Computed values

Ca2Rh3Co in R-3m; MGGAC; calculated bandgap: 0.00 eV
TiSi₃C₄ in P3m1, +2.4% uniaxial strain along [0001], other dimensions held; MS-B86bl; calculated bandgap: 0.96 eV
Sr₆SnPbNF in F-43m; LDA (VWN); calculated bandgap: 0.00 eV
W₃Pt in P2/m; HSEsol; calculated bandgap: 0.00 eV